Calculated properties

Crystal	Symmetry	Method	E_f [eV per atom]
Mn₂ZrS₄	P4₁22, no. 91	DFT (r2SCAN)	-1.39
C₁₂H₁₁ClO	Cc, no. 9	r2SCAN+rVV10	-0.13
Ag₇Se₃F	Cm, no. 8	DFT (r2SCAN)	-0.27
HgGe₂S₄	I4/m, no. 87	r2SCAN+rVV10	-0.26
Sc₂CuGa	P4/mmm, no. 123	DFT (r2SCAN)	-0.48
Tl₂PmP₂S₇	C2/m, no. 12	r2SCAN+rVV10	-0.90
RbK₄Pu₃O₁₂	I4/m, no. 87	r2SCAN+U	-2.42
Eu₃CdO	Pm3̄m, no. 221	r2SCAN+rVV10	-1.41
CsCoF₄	P1̄, no. 2	r2SCAN+U	-2.51
Cs₂SrSnCl₆	Fm3̄m, no. 225	r2SCAN+rVV10	-2.17
SrCrCmZrO₆	R3m, no. 160	r2SCAN+U	-3.26
Ca2NiPd3Sn4	P-4m2	DFT (r2SCAN)	-0.61
La₅Y₂In	Fmm2, no. 42	DFT (r2SCAN)	-0.17
Sr₅Al₅Si	P6̄m2, no. 187	DFT (r2SCAN)	-0.31
Sc₈RhZn₂	C2/m, no. 12	DFT (r2SCAN)	-0.33
KLiCdO₂	C2/m, no. 12	DFT (r2SCAN)	-1.50